Calculated properties

Calculations on BaSrLa₂F₁₀ (I4/mmm) with SevenNet-l3i5 (machine-learned potential) yield a highest zone-centre vibration of the computed cell of 437.5 cm⁻¹.
Calculations on the (100) surface of Hf2RuGe2 (P4/mbm) (9.6 Å film) with HSE yield a calculated band gap of 0.0 eV.
With MS-PBEl, we obtain for the (110) surface of Ba₂SrCl₆ (Immm) (8.2 Å slab) an electron affinity of 1.2 eV.
With HSE12s, we obtain for a neutral oxygen monovacancy (site 2 of 2) in La₂IrRhP₂O₂ (P-4m2) (cell size N_atoms = 32) a density of states within about 0.4 eV of the Fermi level of 0.349 states/eV per atom.
Calculations on SnAsTe₃ (P-1) with r²SCAN yield a density of states within about 0.4 eV of the Fermi level of 0.355 states/eV per atom.
Calculations on the (0001) surface of Co3Ni (P63/mmc) (7.9 Å film) with DFT-LDA yield a calculated band gap of 0.0 eV.
With r²SCAN, we obtain for Sc₄Cr₂MnReC₂Si₄ (P1) (remark: doubtful) a density of states within about 0.4 eV of the Fermi level of 0.445 states/eV per atom, a spin polarisation near the Fermi level of -4.07 %, a largest spin moment on one atom of 2.262 μB and an energy of mixing from Sc2CrMnCSi2 and Sc2CrReCSi2 in the Cm structure of -4.630 meV/atom.
With HSE, we obtain for silicon incorporated on the germanium sublattice (next to 3 Pd) in La₂PdCuGe₂ (P-6m2) (dopant: Si, 5.56%) (remark: doubtful) a density of states within about 0.4 eV of the Fermi level of 0.442 states/eV per atom.
With HSE, we obtain for nitrogen incorporated on the oxygen sublattice (site 1 of 3) in CaRuBi₂O₈ (P2/m) (substitution level 1/16) a density of states within about 0.4 eV of the Fermi level of 0.202 states/eV per atom.
With MACE-MPA-0 (machine-learned potential), we obtain for V₄AgGaC₂ (P-6m2) a formation energy of -0.4 eV/atom.
Calculations on CaSiN₂ (I-42d) with r2SCAN+D3(BJ)-ATM yield a hole mass (harmonic mean over directions) of 1.303 m_e.
Calculations on the (10-10) surface of ScPd2Sn (P63/mmc) (7.7 Å film) with r²SCAN yield a work function of 3.9 eV.
Calculations on the (100) surface of Cd₂SnGeAs₄ (I-42m) (5.9 Å slab) with GGA-PBEsol yield an ionization energy of 5.1 eV.
With HSE, we obtain for spinel CdAl2O4 (Fd-3m) a calculated band gap of 4.5 eV.
Calculations on the (010) surface of Ga₄N₃As (Cm) (8.4 Å slab) with HSEsol yield a calculated band gap of 1.5 eV.
With DD-PBE0, we obtain for CN (Pnnm) a calculated band gap of 5.6 eV.
With BEEF-vdW, we obtain for Ge₅Si₂C (Pm) a density of states within about 0.4 eV of the Fermi level of 0.106 states/eV per atom.
With r²SCAN, we obtain for Sc5CO5 (C2/m) a density of states within about 0.4 eV of the Fermi level of 0.184 states/eV per atom.
With PET-OMat-S+D3(BJ) (machine-learned potential), we obtain for tantalum incorporated on the bismuth sublattice (site 1 of 3) in nevskite (BiSe) (substitution level 1/18) a substitution energy of 0.7 eV.
With PET-OMat-S (machine-learned potential), we obtain for Ta₆Al₇ (R-3m) a formation energy of -0.2 eV/atom.
Calculations on TaIr (I4₁/amd) with mBEEF yield a density of states within about 0.2 eV of the Fermi level of 0.532 states/eV per atom and a mean Fermi velocity of 4.987 10⁵ m/s.
With PBEsol+D3(BJ), we obtain for Zn₃SiGe₂P₆ (C2) (remark: doubtful: it includes the strain energy of another functional's geometry) an energy of mixing from ZnGeP2 and ZnSiP2 in the P-4m2 structure of -0.604 meV/atom.
Calculations on the (010) surface of RbNa₅As₂ (Immm) (13.4 Å slab) with sX-LDA yield a calculated smallest direct gap of 0.259 eV.
Calculations on a neutral indium monovacancy (site 1 of 3) in Au₄In₅Sn₃ (Fmm2) (cell size N_atoms = 24) with GGA-PBEsol yield a density of states within about 0.4 eV of the Fermi level of 0.362 states/eV per atom.